First-principles data

Cs1 Cu1 Np1 S3 (#63) was studied in r2SCAN+rVV10, where its r.m.s. amplitude of vibration of neptunium parallel to the a axis at 298 K equals 0.072 Å, its root mean square displacement (RMSD) of Np along the crystallographic b axis at 298 K equals 0.100 Å, its √⟨u_c²⟩ of Np at 298 K equals 0.070 Å, its r.m.s. amplitude of vibration of sulfur parallel to the a axis at 298 K equals 0.092 Å, its root mean square displacement (RMSD) of S along the crystallographic b axis at 298 K equals 0.104 Å and its √⟨u_c²⟩ of S at 298 K equals 0.092 Å.